[r2SCAN+rVV10] low-cristobalite SiO2 (101) facet terminated by single silanols at 4.9/nm², C atom (in C12H29HfN3; bonded to 3 H and C; one of 6 alike) of the adsorbed product of the step O-Hf(NEt2)3* + H → O-Hf(NEt2)2(NEtCHMe)* + H2 (earlier: Hf(NEt2)4 binds at O-H and loses NEt2 as HNEt2), adsorbed at a surface density of 0.61 × 10¹⁴ per cm² (remark: the product may have lower forms): bond length C-H = 1.09 Å, bond length C-C = 1.52 Å, height above the adsorbate-free surface's top heavy atom = 1.5 Å
[r2SCAN+rVV10] Pca2₁ HfO2 with Al on 6.25% and Nb on 6.25% of the cation sites, fully relaxed (zero stress), one Hf28Al2Nb2O64 SQS realization, single ferroelectric domain, Voigt axes 1 ∥ long lattice vector and 3 ∥ P counted from fluorite (remark: not checked against measurements): piezoelectric constant d33 = -1.9 pm/V, piezoelectric constant d31 = -5.9 pm/V, piezoelectric constant d32 = -1.8 pm/V, piezoelectric constant d15 = -4.9 pm/V, piezoelectric constant d24 = 7.5 pm/V, piezoelectric constant d33,f of a clamped film (along c) = -3.90 pm/V
[transition-state theory on r2SCAN+rVV10] a-Si3N4 surface bearing 4.3 NH2 groups and 4.3 NH groups per nm², hexafluoroacetylacetone (enol) adsorbed, supercell area 1.16 nm², p_gas = 10 Pa (remark: not checked against measurements; one patch of a glass that a learned potential made; the slab has a lower form): log10 of the equilibrium fractional coverage by the intact molecule, ignoring reactions (250 °C) = -6.6
[r2SCAN+rVV10] N-covered NiAl(110) at a coverage of 8.7 N atoms/nm², starting from the clean surface, reaction N(g) → N(surface), 0.92 nm² slab cell (remark: this method missed its lab check; a rebuilt layer, which a real surface needn't reach; r2SCAN+rVV10's magnetism here may be an artefact; this coverage is unstable against its neighbours, or a lower structure was missed): mean reaction energy (from zero up to this coverage) = -5.22 eV
[PBEsol on HSE06 geometries] GaN, Mg(Ga)-V(Ga), charge -1, spin 3/2, about C1 symmetry, nucleus: N with 3 Ga at 1.93 Å, 3.51 Å from the atom with the most spin: isotropic ¹⁴N hyperfine coupling a = 7.94 MHz, axial ¹⁴N hyperfine coupling b (A∥ = a + 2b) = 9.30 MHz, quadrupole coupling eQVzz/h of ¹⁴N = 2.23 MHz, net spin on the atom (in its Voronoi cell) = 0.623 electrons
[r2SCAN+rVV10] (2×1)-reconstructed Si(100) surface with each dimer atom capped by a single Cl, etch step (*Si)2(*SiCl)Si• + CF4(g) → (*Si)2(*SiCl)SiF + CF3(g) (the dangling bond taking F from CF4), A_cell = 1.18 nm²: Si-F distance at the transition state (a bond that the reaction forms) = 1.95 Å, F-C distance at the transition state (a bond that the reaction breaks) = 1.71 Å, lower bound on the transition state's imaginary frequency = 649 cm-1
[PBEsol ΔSCF on r2SCAN+rVV10 geometries] (111) facet of In2O3 in the bixbyite structure, hydroxylated to 3.4 bridging OH per nm², C atom (in C2H5S; bonded to 3 H and C) of reacted EtSH (split into C2H5S (on In) and H (on O)), adsorbed at a surface density of 0.56 × 10¹⁴ per cm² (remark: not checked against measurements; other products may be lower): core-level C 1s binding-energy shift (relative to C bonded to 3 H and C in gaseous EtSH) = -1.56 eV
[one-shot HSE06 on r2SCAN+rVV10 orbitals and geometries] substrate-free alpha-Al2O3 film (R-3c corundum) with (11-20) orientation and 6 layers of cations, orientation given for a 4.8 × 4.8 × 13.0 Å bulk cell, each surface carrying 1 adsorbed NH3 per 36 Å² (remark: not checked against measurements; sensitive to the arrangement of H; the k-mesh can miss a band edge): ionisation energy (mean of both faces) = 6.55 eV, electron affinity (mean of both faces) = 1.08 eV, calculated band gap (counting any surface states) = 5.5 eV
[RPBE ΔSCF on r2SCAN+rVV10 geometries] (2×2) phase of fcc-site O on Ir(111) at 1/4 ML coverage, C atom (in C10H28N5Ta; bonded to 3 H and N; one of 9 alike) of reacted Ta(NMe2)5 (split into C10H28N5Ta (on Ir and O) and 2 × H (on Ir)), adsorbed at a surface density of 0.98 × 10¹⁴ per cm² (remark: not checked against measurements; other products may be lower): core-level C 1s binding-energy shift (relative to C bonded to 3 H and N in gaseous Ta(NMe2)5, after adding the adsorbate-free surface's work function) = 0.60 eV
[scalar-relativistic CCSD(T)] isolated Cr⁰–Mo⁰ atom pair, lowest-lying state found, unrestricted orbitals (remark: less sure, as one determinant describes the pair poorly; unlike r2SCAN's): net number of unpaired spins (0.5 Å apart) = 2
[detailed balance with unit sticking on rev-vdW-DF2] molecularly adsorbed H(acac) on Rh(111), Hacac: acetylacetone (enol) (remark: this method missed its lab check on binding energies): log10 of the desorption rate constant in s⁻¹ (200 °C) = 3.0, log10 of the desorption rate constant in s⁻¹ (300 °C) = 5.9, log10 of the desorption rate constant in s⁻¹ (400 °C) = 7.9
[r²SCAN] a-InGaZnO4 at a low density of 5.53 g/cm³, In atom (bonded to 6 O at 2.04 to 2.61 Å), pristine, quenched model 7 (remark: such values missed their lab check, which had only other elements; a learned potential made the glass): quadrupole coupling C_Q of ¹¹⁵In = 183 MHz, field-gradient asymmetry η = 0.82
[HISS + transition-state theory with a kT/h prefactor] Ga dangling bond back-bonded to three N atoms near the interface of SiO2 on the polar faces of Al0.25Ga0.75N, 0.6 Å into the Al0.25Ga0.75N from interface 1, the metal face, (0001), of Al0.25Ga0.75N against SiO2, total charge 0, reaction: Ga• + HCl → Ga-Cl + H (remark: one path at one site in one model; the released atom ends up bonded, not free; an end point may not be fully relaxed; may include a change elsewhere in the stack; more than one step, with one saddle converged; not checked against measurements): log10 of the zero-point-corrected reverse rate per second (at 125 °C) = 2.0, log10 of the zero-point-corrected reverse rate per second (at 400 °C) = 6.7
[PBE0-D3(BJ) on r2SCAN+rVV10 geometries] amorphous carbon-doped silicon oxide (SiCOH) with a methyl/Si molar ratio of two thirds (represented by Si27C18O45H54), reaction Si-CH3 + H2O → Si-OH + CH4 of one molecule with one Si-CH3 bond, one bond chosen for a low TS, 1.83 Å long, coordination 3 O + 1 C at the attacked Si and 3 H + 1 Si at the leaving C, angles to the bond at that C 111°, 111°, 111° (remark: the same calculation in r2SCAN+rVV10 missed its lab check on reaction energies; the glass is a bond-switching model): reaction energy (from the free gas and the empty glass, with the by-product removed to the gas, negative if favourable) = -1.04 eV
[transition-state theory on PBEsol with r2SCAN+rVV10's prefactor] one adsorbed Pt atom on an Cu(100) substrate (remark: the same calculation in r2SCAN+rVV10 missed its lab check on barriers; the prefactor is assumed, and may be tenfold off): rate per path of exchange with a surface atom (25 °C) = 0.083 s⁻¹, rate per path of exchange with a surface atom (100 °C) = 43 s⁻¹, rate per path of exchange with a surface atom (250 °C) = 53000 s⁻¹, rate per path of exchange with a surface atom (400 °C) = 2.7e+06 s⁻¹
[CCSD(T)//ωB97X-D3(BJ)] the gas-phase ion-pair formation e⁻ + P(O)H → PH⁺ + O⁻ + e⁻ (remark: not checked against measurements): thermochemical threshold energy at 0 K = 14.53 eV